DFT results

IrSi2 (space group Fm-3m), (111) surface, 9.8 Å film by DFT-PBEsol -> density of states within about 0.2 eV of the Fermi level 0.599 states/eV per atom
body-centered cubic Nb (110) surface, thickness t = 11.7 Å by DFT-PBE -> density of states within about 0.2 eV of the Fermi level 1.433 states/eV per atom
rhombohedral Sb (0001) surface (space group R-3m), thickness t = 11.0 Å by DFT (LDA) (remark: doubtful) -> density of states within about 0.2 eV of the Fermi level 0.064 states/eV per atom
NaMoO2 (space group R-3m) by WC -> density of states within about 0.2 eV of the Fermi level 0.268 states/eV per atom, mean Fermi velocity 6.488 10⁵ m/s
B2 AuMg by LDA (VWN) -> density of states within about 0.2 eV of the Fermi level 0.281 states/eV per atom, mean Fermi velocity 13.47 10⁵ m/s
Ra, (110) thin film, roughly 11 Å in thickness, outermost Ra sites occupied by Mo by rev-vdW-DF2 -> density of states within about 0.2 eV of the Fermi level 1.004 states/eV per atom, spin polarisation near the Fermi level -55.69 %, largest spin moment on one atom 3.989 μB
TiIrSi (010) surface (space group Pnma), thickness t = 7.7 Å by DFT-PBEsol -> density of states within about 0.2 eV of the Fermi level 0.778 states/eV per atom
AgAuCuSn (11-20) surface (space group P3m1), thickness t = 8.4 Å by DFT-PBEsol (remark: doubtful: the k-mesh, or the interpolation on it, may be too coarse) -> density of states within about 0.2 eV of the Fermi level 0.327 states/eV per atom
IrCuGe2 (space group Pnnm) by PW91 -> density of states within about 0.2 eV of the Fermi level 0.357 states/eV per atom
Ag2CoSn (space group P4/nmm) by DFT-PBEsol -> density of states within about 0.2 eV of the Fermi level 0.459 states/eV per atom
Nb2V2CN3 (100) surface (space group Imm2), thickness t = 4.3 Å by DFT-r2SCAN (remark: doubtful: the cell isn't fully relaxed) -> density of states within about 0.2 eV of the Fermi level 0.892 states/eV per atom
CoPdNiSi6 (space group Imm2) by DFT-PBEsol -> density of states within about 0.2 eV of the Fermi level 0.171 states/eV per atom
HfZrN2 (110) surface (space group P4/mmm), thickness t = 9.1 Å by DFT-PBE -> density of states within about 0.2 eV of the Fermi level 0.424 states/eV per atom
CoAg (space group R-3m), (11-20) surface, 9.3 Å film by DFT-PBEsol -> density of states within about 0.2 eV of the Fermi level 1.139 states/eV per atom, spin polarisation near the Fermi level -69.91 %, largest spin moment on one atom 1.849 μB
HfSeTe (space group P3m1) by LDA (VWN) -> density of states within about 0.2 eV of the Fermi level 0.244 states/eV per atom, mean Fermi velocity 4.244 10⁵ m/s
WGeSi (010) surface (space group Cmcm), thickness t = 12.1 Å by DFT-r2SCAN -> density of states within about 0.2 eV of the Fermi level 0.408 states/eV per atom